DFT results

amorphous Ga-Zn oxide (Ga:Zn = 1:2), Zn atom (bonded to 4 O at 1.93 to 1.99 Å) (the higher in coupling of 2 such), defect-free, quenched sample 6; HSE06 on r2SCAN geometries (remark: such values missed their lab check; a learned potential made the glass); ⁶⁷Zn quadrupolar coupling constant C_Q 11.1 MHz
amorphous Ga-Zn oxide (Ga:Zn = 2:1), Zn atom (bonded to 4 O; 3.85 Å from the defect) at an O vacancy (charge +2; the missing O was bonded to 2 Ga and 1 Zn; nearest metals Zn at 1.9 Å, Ga at 2.5 Å, Ga at 2.8 Å, Ga at 2.8 Å and Ga at 3.2 Å); LAK on r2SCAN geometries (remark: such values missed their lab check; a learned potential made the glass); ⁶⁷Zn quadrupolar coupling constant C_Q -23.0 MHz
amorphous In-Ga-Zn oxide (In:Ga:Zn = 5:1:6), Zn atom (bonded to 5 O; to 4 O without the defect; 3.80 Å from the defect) at an O vacancy with one H 2.5 Å away (charge -1; as H on metal; the missing O was bonded to 2 In and 2 Zn; the metals nearest to the vacant site are In at 1.6 Å, In at 1.9 Å, In at 2.5 Å, Zn at 2.5 Å and Zn at 2.8 Å); DFT (r2SCAN) (remark: such values missed their lab check; a learned potential made the glass; it may ionize in a larger cell; metals trap two of the electrons, and in HSE06 such forms are almost never as stable as charge +1; includes a lasting rearrangement of the glass); ⁶⁷Zn quadrupolar coupling constant C_Q -22.2 MHz; ηQ 0.33
underdense amorphous InGaZnO4 of density 5.24 g/cm³, Zn atom (bonded to 4 O; 3.18 Å from the defect) at interstitial H (charge +1; as a hydroxyl; nearest metals Zn at 2.4 Å, Zn at 2.4 Å, Zn at 2.7 Å, In at 2.8 Å and Ga at 2.9 Å); LAK on r2SCAN geometries (remark: such values missed their lab check; a learned potential made the glass; includes a lasting rearrangement of the glass); ⁶⁷Zn quadrupolar coupling constant C_Q -10.6 MHz
a-InZnO (In:Zn = 5:1), Zn atom (bonded to 4 O at 1.97 to 2.11 Å), defect-free, quenched sample 5; DFT (r2SCAN) (remark: such values missed their lab check; a learned potential made the glass); ⁶⁷Zn quadrupolar coupling constant C_Q 23.6 MHz; ηQ 0.42
a-GaZnO (Ga:Zn = 1:1), Zn atom (neighbours O at 1.92, 2.06 and 2.19 Å; H at 1.65 Å; nearest metal Ga at 2.68 Å; 1.65 Å from the defect) at an O vacancy with one H 2.8 Å away (charge -1; as H on metal; the missing O was bonded to 2 Ga and 1 Zn; the metals nearest to the vacant site are Ga at 1.5 Å, Zn at 1.9 Å, Ga at 2.1 Å, Zn at 3.3 Å and Ga at 3.4 Å); HSE06 on r2SCAN geometries (remark: such values missed their lab check; a learned potential made the glass; metals trap two of the electrons); ⁶⁷Zn quadrupolar coupling constant C_Q 41.5 MHz; ηQ 0.62
amorphous In-Ga-Zn oxide (In:Ga:Zn = 3:2:1), Zn atom (bonded to 3 O and 1 H; to 4 O without the defect; 1.66 Å from the defect) at an O vacancy holding two H (charge 0; as two H on metals; the missing O was bonded to 2 In, 1 Ga and 1 Zn; nearest metals Zn at 1.7 Å, Ga at 2.0 Å, In at 2.8 Å, In at 2.8 Å and In at 3.2 Å); LAK on r2SCAN geometries (remark: such values missed their lab check; a learned potential made the glass; includes a lasting rearrangement of the glass); ⁶⁷Zn quadrupolar coupling constant C_Q 17.2 MHz
a-InZnO (In:Zn = 1:2), Zn atom (bonded to 5 O at 1.90 to 2.44 Å), defect-free, quenched sample 7; DFT (r2SCAN) (remark: such values missed their lab check; a learned potential made the glass); ⁶⁷Zn quadrupolar coupling constant C_Q -14.4 MHz; ηQ 0.73
a-InGaZnO (In:Ga:Zn = 10:1:1), Zn atom (bonded to 4 O; 2.83 Å from the defect) at an O vacancy with one H 2.7 Å away (charge -1; as H on metal; the missing O was bonded to 3 In; the metals nearest to the vacant site are Ga at 1.6 Å, In at 2.1 Å, In at 2.1 Å, In at 2.2 Å and In at 3.9 Å); HSE06 on r2SCAN geometries (remark: such values missed their lab check; a learned potential made the glass; it may ionize in a larger cell; metals trap two of the electrons, and in HSE06 such forms are almost never as stable as charge +1); ⁶⁷Zn quadrupolar coupling constant C_Q 22.8 MHz
a-InGaZnO (In:Ga:Zn = 1:1:2), Zn atom (with a share of the trapped electrons; neighbours O at 1.96, 2.03 and 2.06 Å; nearest metal Zn at 2.50 Å; 1.63 Å from the defect) at an O vacancy (charge 0; the missing O was bonded to 1 In and 2 Zn; nearest metals Zn at 1.6 Å, Zn at 1.6 Å, In at 2.1 Å, Zn at 2.8 Å and In at 3.0 Å); LAK on r2SCAN geometries (remark: such values missed their lab check; a learned potential made the glass); ⁶⁷Zn quadrupolar coupling constant C_Q 18.8 MHz; ηQ 0.49
a-GaZnO (Ga:Zn = 1:5), Zn atom (bonded to 4 O at 1.98 to 2.12 Å), defect-free, quenched sample 3; HSE06 on r2SCAN geometries (remark: such values missed their lab check; a learned potential made the glass); ⁶⁷Zn quadrupolar coupling constant C_Q -23.4 MHz
a-InGaZnO (In:Ga:Zn = 2:1:2), Zn atom (bonded to 4 O; 2.77 Å from the defect) at an O vacancy holding two H (charge +2; as one H on metal and a hydroxyl; the missing O was bonded to 2 In and 1 Zn; nearest metals In at 1.8 Å, Zn at 2.5 Å, Zn at 2.7 Å, In at 2.8 Å and Zn at 3.2 Å); LAK on r2SCAN geometries (remark: such values missed their lab check; a learned potential made the glass; the structure isn't a minimum in HSE06; includes a lasting rearrangement of the glass); ⁶⁷Zn quadrupolar coupling constant C_Q -22.5 MHz
a-InZnO (In:Zn = 1:5), Zn atom (bonded to 3 O; to 4 O without the defect; 3.40 Å from the defect) at an O vacancy with one H 2.2 Å away (charge -1; as H on metal; the missing O was bonded to 4 Zn; the metals nearest to the vacant site are Zn at 1.6 Å, Zn at 1.6 Å, Zn at 1.9 Å, Zn at 2.3 Å and Zn at 3.4 Å); LAK on r2SCAN geometries (remark: such values missed their lab check; a learned potential made the glass; it may ionize in a larger cell; metals trap two of the electrons, and in HSE06 such forms are almost never as stable as charge +1); ⁶⁷Zn quadrupolar coupling constant C_Q 55.9 MHz
amorphous In-Ga-Zn oxide (In:Ga:Zn = 4:1:1), Zn atom (neighbours O at 1.93, 1.95 and 2.07 Å; H at 1.68 Å; nearest metal Ga at 3.03 Å; 1.68 Å from the defect) at an O vacancy holding one H (charge -1; as H on metal; the missing O was bonded to 2 In, 1 Ga and 1 Zn; nearest metals In at 1.7 Å, Ga at 1.8 Å, Zn at 2.3 Å, In at 2.5 Å and Zn at 3.8 Å); HSE06 on r2SCAN geometries (remark: such values missed their lab check; a learned potential made the glass; metals trap two of the electrons, and in HSE06 such forms are almost never as stable as charge +1); ⁶⁷Zn quadrupolar coupling constant C_Q -23.6 MHz; ηQ 0.31
a-InGaZnO (In:Ga:Zn = 5:1:3), Zn atom (bonded to 5 O; to 4 O without the defect; 3.44 Å from the defect) at interstitial H (charge -1; as H on metal; nearest metals Zn at 1.7 Å, In at 1.9 Å, Zn at 2.6 Å, In at 3.2 Å and In at 3.3 Å); HSE06 on r2SCAN geometries (remark: such values missed their lab check; a learned potential made the glass; usually not the lowest form at this charge; includes a lasting rearrangement of the glass); ⁶⁷Zn quadrupolar coupling constant C_Q -19.1 MHz
amorphous Ga-Zn oxide (Ga:Zn = 5:1), Zn atom (bonded to 4 O; 3.41 Å from the defect) at interstitial H (charge -1; as H on metal; nearest metals Ga at 1.6 Å, Ga at 1.7 Å, Ga at 2.8 Å, Ga at 3.0 Å and Ga at 3.1 Å); LAK on r2SCAN geometries (remark: such values missed their lab check; a learned potential made the glass; usually not the lowest form at this charge); ⁶⁷Zn quadrupolar coupling constant C_Q 13.9 MHz
a-InZnO (In:Zn = 2:1), Zn atom (bonded to 4 O; 2.75 Å from the defect) at interstitial H (charge +1; as a hydroxyl; nearest metals In at 2.6 Å, In at 2.6 Å, In at 2.7 Å, Zn at 2.8 Å and Zn at 2.9 Å); HSE06 on r2SCAN geometries (remark: such values missed their lab check; a learned potential made the glass); ⁶⁷Zn quadrupolar coupling constant C_Q 20.3 MHz
a-InZnO (In:Zn = 1:1), Zn atom (bonded to 4 O; 3.93 Å from the defect) at interstitial H (charge +1; as a hydroxyl; nearest metals In at 2.4 Å, Zn at 2.4 Å, In at 2.7 Å, Zn at 2.7 Å and In at 2.7 Å); LAK on r2SCAN geometries (remark: such values missed their lab check; a learned potential made the glass); ⁶⁷Zn quadrupolar coupling constant C_Q 28.2 MHz
a-InGaZnO (In:Ga:Zn = 1:2:1), Zn atom (bonded to 4 O at 1.95 to 2.06 Å), defect-free, quenched sample 8; DFT (r2SCAN) (remark: such values missed their lab check; a learned potential made the glass; the sign means little, as η is near 1); ⁶⁷Zn quadrupolar coupling constant C_Q -21.7 MHz; ηQ 0.91
a-InGaZnO (In:Ga:Zn = 2:1:3), Zn atom (bonded to 4 O at 1.85 to 2.08 Å), defect-free, quenched sample 5; HSE06 on r2SCAN geometries (remark: such values missed their lab check; a learned potential made the glass); ⁶⁷Zn quadrupolar coupling constant C_Q -31.0 MHz
a-InGaZnO (In:Ga:Zn = 3:1:1), Zn atom (bonded to 6 O; 3.62 Å from the defect) at an O vacancy (charge 0; the missing O was bonded to 2 In and 2 Zn; nearest metals Zn at 1.4 Å, Zn at 1.5 Å, In at 2.4 Å, In at 2.6 Å and Zn at 3.6 Å); LAK on r2SCAN geometries (remark: such values missed their lab check; a learned potential made the glass; the sign means little, as η is near 1); ⁶⁷Zn quadrupolar coupling constant C_Q 16.7 MHz
a-InZnO (In:Zn = 1:3), Zn atom (bonded to 5 O; 3.91 Å from the defect) at an O vacancy with one H 4.1 Å away (charge -1; as H on metal; the missing O was bonded to 1 In and 3 Zn; the metals nearest to the vacant site are In at 1.4 Å, Zn at 1.8 Å, Zn at 2.1 Å, Zn at 2.7 Å and Zn at 3.3 Å); HSE06 on r2SCAN geometries (remark: such values missed their lab check; a learned potential made the glass; it may ionize in a larger cell; metals trap two of the electrons, and in HSE06 such forms are almost never as stable as charge +1); ⁶⁷Zn quadrupolar coupling constant C_Q 20.4 MHz
a-InGaZnO (In:Ga:Zn = 1:4:1), Zn atom (bonded to 3 O; to 4 O without the defect; 3.38 Å from the defect) at an O vacancy holding one H (charge +1; as H on metal; the missing O was bonded to 1 In and 2 Ga; nearest metals Ga at 2.0 Å, In at 2.1 Å, Ga at 2.2 Å, Ga at 3.1 Å and In at 3.6 Å); HSE06 on r2SCAN geometries (remark: such values missed their lab check; a learned potential made the glass); ⁶⁷Zn quadrupolar coupling constant C_Q 47.0 MHz
a-InGaZnO (In:Ga:Zn = 1:1:4), Zn atom (bonded to 4 O at 1.91 to 2.14 Å), defect-free, quenched sample 6; DFT (r2SCAN) (remark: such values missed their lab check; a learned potential made the glass); ⁶⁷Zn quadrupolar coupling constant C_Q -21.7 MHz; ηQ 0.72